First-principles data

1. Co3Cr4(PO4)6 in P-1, triclinic, calculated at 600 K: r2SCAN+U upper cut-off frequency enclosing 50% of the integrated spectral thermal conductivity κ(ω) for 100 nm grains 77 cm⁻¹, upper cut-off frequency enclosing 90% of the integrated spectral thermal conductivity κ(ω) for 100 nm grains 265 cm⁻¹
2. MnOF in Imma, orthorhombic, calculated at 600 K: r2SCAN+U upper cut-off frequency enclosing 50% of the integrated spectral thermal conductivity κ(ω) for 100 nm grains 106 cm⁻¹, upper cut-off frequency enclosing 90% of the integrated spectral thermal conductivity κ(ω) for 100 nm grains 416 cm⁻¹
3. VO2 (vanadium dioxide) in C2/c, monoclinic, calculated at 300 K: r2SCAN+U upper cut-off frequency enclosing 50% of the integrated spectral thermal conductivity κ(ω) for 100 nm grains 117 cm⁻¹, upper cut-off frequency enclosing 90% of the integrated spectral thermal conductivity κ(ω) for 100 nm grains 286 cm⁻¹
4. Na4NiTeO6 in P-1, triclinic, calculated at 300 K: r2SCAN+U upper cut-off frequency enclosing 50% of the integrated spectral thermal conductivity κ(ω) for 100 nm grains 87 cm⁻¹, upper cut-off frequency enclosing 90% of the integrated spectral thermal conductivity κ(ω) for 100 nm grains 246 cm⁻¹
5. Rb2SeCl6 in Fm-3m, cubic, calculated at 300 K: r2SCAN+rVV10 upper cut-off frequency enclosing 50% of the integrated spectral thermal conductivity κ(ω) for 100 nm grains 47 cm⁻¹, upper cut-off frequency enclosing 90% of the integrated spectral thermal conductivity κ(ω) for 100 nm grains 282 cm⁻¹
6. MnTa2S6 (manganese tantalum sulfide) in C2/m, monoclinic, calculated at 300 K: r2SCAN+rVV10 upper cut-off frequency enclosing 50% of the integrated spectral thermal conductivity κ(ω) for 100 nm grains 67 cm⁻¹, upper cut-off frequency enclosing 90% of the integrated spectral thermal conductivity κ(ω) for 100 nm grains 188 cm⁻¹
7. GaSbO3 in R-3, at 600 K: r2SCAN+rVV10 upper cut-off frequency enclosing 50% of the integrated spectral thermal conductivity κ(ω) for 100 nm grains 64 cm⁻¹, upper cut-off frequency enclosing 90% of the integrated spectral thermal conductivity κ(ω) for 100 nm grains 202 cm⁻¹
8. ordered Sr0.5Ca0.5F2 in I4_1/amd, tetragonal, calculated at 600 K: r2SCAN upper cut-off frequency enclosing 50% of the integrated spectral thermal conductivity κ(ω) for 100 nm grains 81 cm⁻¹, upper cut-off frequency enclosing 90% of the integrated spectral thermal conductivity κ(ω) for 100 nm grains 245 cm⁻¹
9. ZnInAlTe4 (zinc indium aluminum telluride) in I-4, tetragonal, calculated at 300 K: r2SCAN+rVV10 upper cut-off frequency enclosing 50% of the integrated spectral thermal conductivity κ(ω) for 100 nm grains 37 cm⁻¹, upper cut-off frequency enclosing 90% of the integrated spectral thermal conductivity κ(ω) for 100 nm grains 67 cm⁻¹
10. SrZnV2O7 (strontium zinc vanadium oxide) in P2_1/c, monoclinic, calculated at 300 K: r2SCAN upper cut-off frequency enclosing 50% of the integrated spectral thermal conductivity κ(ω) for 100 nm grains 55 cm⁻¹, upper cut-off frequency enclosing 90% of the integrated spectral thermal conductivity κ(ω) for 100 nm grains 171 cm⁻¹
11. Ca5Si2N6 in C2/m, monoclinic, calculated at 300 K: r2SCAN upper cut-off frequency enclosing 50% of the integrated spectral thermal conductivity κ(ω) for 100 nm grains 142 cm⁻¹, upper cut-off frequency enclosing 90% of the integrated spectral thermal conductivity κ(ω) for 100 nm grains 421 cm⁻¹
12. Li2SnF6 (lithium hexafluorostannate) in P4_2/mnm, tetragonal, calculated at 300 K: r2SCAN upper cut-off frequency enclosing 50% of the integrated spectral thermal conductivity κ(ω) for 100 nm grains 72 cm⁻¹, upper cut-off frequency enclosing 90% of the integrated spectral thermal conductivity κ(ω) for 100 nm grains 223 cm⁻¹
13. intermetallic TaMnCoAl in F-43m, cubic, calculated at 300 K: r2SCAN upper cut-off frequency enclosing 50% of the integrated spectral thermal conductivity κ(ω) for 100 nm grains 113 cm⁻¹, upper cut-off frequency enclosing 90% of the integrated spectral thermal conductivity κ(ω) for 100 nm grains 265 cm⁻¹
14. NiMnCr2O6 (nickel manganese chromium oxide) in R3, rhombohedral, calculated at 600 K: r2SCAN+U upper cut-off frequency enclosing 50% of the integrated spectral thermal conductivity κ(ω) for 100 nm grains 127 cm⁻¹, upper cut-off frequency enclosing 90% of the integrated spectral thermal conductivity κ(ω) for 100 nm grains 268 cm⁻¹
15. Ba4Mn3HfO12 (barium manganese hafnium oxide) in R-3m, rhombohedral, calculated at 600 K: r2SCAN+U upper cut-off frequency enclosing 50% of the integrated spectral thermal conductivity κ(ω) for 100 nm grains 68 cm⁻¹, upper cut-off frequency enclosing 90% of the integrated spectral thermal conductivity κ(ω) for 100 nm grains 309 cm⁻¹
16. YAl2N3 (yttrium aluminum nitride) in Cmc2_1, orthorhombic, calculated at 300 K: r2SCAN upper cut-off frequency enclosing 50% of the integrated spectral thermal conductivity κ(ω) for 100 nm grains 117 cm⁻¹, upper cut-off frequency enclosing 90% of the integrated spectral thermal conductivity κ(ω) for 100 nm grains 436 cm⁻¹
17. Ca3BN3 in P4/mmm, at 600 K: r2SCAN upper cut-off frequency enclosing 50% of the integrated spectral thermal conductivity κ(ω) for 100 nm grains 131 cm⁻¹, upper cut-off frequency enclosing 90% of the integrated spectral thermal conductivity κ(ω) for 100 nm grains 284 cm⁻¹
18. YBS3 in P2_1/c, monoclinic, calculated at 600 K: r2SCAN upper cut-off frequency enclosing 50% of the integrated spectral thermal conductivity κ(ω) for 100 nm grains 55 cm⁻¹, upper cut-off frequency enclosing 90% of the integrated spectral thermal conductivity κ(ω) for 100 nm grains 148 cm⁻¹
19. BiMg2FeO6 (bismuth magnesium iron oxide) in R3, rhombohedral, calculated at 600 K: r2SCAN+U upper cut-off frequency enclosing 50% of the integrated spectral thermal conductivity κ(ω) for 100 nm grains 74 cm⁻¹, upper cut-off frequency enclosing 90% of the integrated spectral thermal conductivity κ(ω) for 100 nm grains 196 cm⁻¹
20. Ba2La2O5 in Pnma, at 300 K: r2SCAN upper cut-off frequency enclosing 50% of the integrated spectral thermal conductivity κ(ω) for 100 nm grains 46 cm⁻¹, upper cut-off frequency enclosing 90% of the integrated spectral thermal conductivity κ(ω) for 100 nm grains 235 cm⁻¹
21. Rh3VS4 (rhodium vanadium sulfide) in P-43m, cubic, calculated at 600 K: r2SCAN upper cut-off frequency enclosing 50% of the integrated spectral thermal conductivity κ(ω) for 100 nm grains 41 cm⁻¹, upper cut-off frequency enclosing 90% of the integrated spectral thermal conductivity κ(ω) for 100 nm grains 141 cm⁻¹
22. CsLuSe2 (cesium lutetium selenide) in R-3m, rhombohedral, calculated at 300 K: r2SCAN+rVV10 upper cut-off frequency enclosing 50% of the integrated spectral thermal conductivity κ(ω) for 100 nm grains 52 cm⁻¹, upper cut-off frequency enclosing 90% of the integrated spectral thermal conductivity κ(ω) for 100 nm grains 110 cm⁻¹
23. NaBa2IO6 in Fm-3m, at 600 K: r2SCAN upper cut-off frequency enclosing 50% of the integrated spectral thermal conductivity κ(ω) for 100 nm grains 68 cm⁻¹, upper cut-off frequency enclosing 90% of the integrated spectral thermal conductivity κ(ω) for 100 nm grains 288 cm⁻¹
24. Ca5MnP4 (calcium manganese phosphide) in Cm, monoclinic, calculated at 300 K: r2SCAN upper cut-off frequency enclosing 50% of the integrated spectral thermal conductivity κ(ω) for 100 nm grains 56 cm⁻¹, upper cut-off frequency enclosing 90% of the integrated spectral thermal conductivity κ(ω) for 100 nm grains 204 cm⁻¹
25. LuOI in P4/nmm, at 300 K: r2SCAN+rVV10 upper cut-off frequency enclosing 50% of the integrated spectral thermal conductivity κ(ω) for 100 nm grains 74 cm⁻¹, upper cut-off frequency enclosing 90% of the integrated spectral thermal conductivity κ(ω) for 100 nm grains 435 cm⁻¹
26. CaY2Te4 (calcium yttrium telluride) in P2/m, monoclinic, calculated at 300 K: r2SCAN+rVV10 upper cut-off frequency enclosing 50% of the integrated spectral thermal conductivity κ(ω) for 100 nm grains 57 cm⁻¹, upper cut-off frequency enclosing 90% of the integrated spectral thermal conductivity κ(ω) for 100 nm grains 127 cm⁻¹
27. LaTaO4 (lanthanum tantalate) in C2/c, monoclinic, calculated at 300 K: r2SCAN upper cut-off frequency enclosing 50% of the integrated spectral thermal conductivity κ(ω) for 100 nm grains 85 cm⁻¹, upper cut-off frequency enclosing 90% of the integrated spectral thermal conductivity κ(ω) for 100 nm grains 371 cm⁻¹
28. CuHg2GaTe4 (copper mercury gallium telluride) in I-42m, tetragonal, calculated at 300 K: r2SCAN+rVV10 upper cut-off frequency enclosing 50% of the integrated spectral thermal conductivity κ(ω) for 100 nm grains 37 cm⁻¹, upper cut-off frequency enclosing 90% of the integrated spectral thermal conductivity κ(ω) for 100 nm grains 81 cm⁻¹
29. La6Sb4O12Te3 in Fd-3m, cubic, calculated at 300 K: r2SCAN upper cut-off frequency enclosing 50% of the integrated spectral thermal conductivity κ(ω) for 100 nm grains 36 cm⁻¹, upper cut-off frequency enclosing 90% of the integrated spectral thermal conductivity κ(ω) for 100 nm grains 126 cm⁻¹
30. Na3GaB4O9 in P2_1/m, monoclinic, calculated at 600 K: r2SCAN upper cut-off frequency enclosing 50% of the integrated spectral thermal conductivity κ(ω) for 100 nm grains 63 cm⁻¹, upper cut-off frequency enclosing 90% of the integrated spectral thermal conductivity κ(ω) for 100 nm grains 215 cm⁻¹
31. CaNi3(P2O7)2 in P21/c, at 300 K: r2SCAN+U upper cut-off frequency enclosing 50% of the integrated spectral thermal conductivity κ(ω) for 100 nm grains 81 cm⁻¹, upper cut-off frequency enclosing 90% of the integrated spectral thermal conductivity κ(ω) for 100 nm grains 200 cm⁻¹
32. Nd3Au3Bi4 in I-43d, at 600 K: r2SCAN+rVV10 upper cut-off frequency enclosing 50% of the integrated spectral thermal conductivity κ(ω) for 100 nm grains 28 cm⁻¹, upper cut-off frequency enclosing 90% of the integrated spectral thermal conductivity κ(ω) for 100 nm grains 70 cm⁻¹